Task: estimate the r²SCAN with HSE06 band edges result for Sn on Sb's site in half-Heusler ScPtSb (space group F-43m) (remark: Its formation energy is below zero at every Fermi level, so either the crystal takes up this defect in bulk, or a competing phase that would limit it isn't listed).
Answer: transition level above valence band (0/-1) 0.02 eV and transition level below conduction band (0/-1) 0.92 eV

Task: estimate the r²SCAN with HSE06 band edges result for F_Se in Ga5P3Se3 (space group Pmm2, #25) (1b (0 0.5 0.26), allowed μi giving the lowest defect E_form).
Answer: formation energy with Fermi level at valence band top (charge +1) 0.27 eV and formation energy with Fermi level at valence band top (charge -1) 2.33 eV

Q: What does HSE06 give for a (100)-oriented surface of K2Y4Cu4Se9 (space group C2/m, #12) (outermost layer half a plane of Se, subsurface K, from the bulk band edges)?
A: The electron affinity is 3.1 eV.

Q: What does RPA+ on HSE06's orbitals give for Pd migration by the interstitial mechanism in Si (diamond-cubic, charge 0)?
A: The migration barrier (in all three dimensions) is 0.14 eV.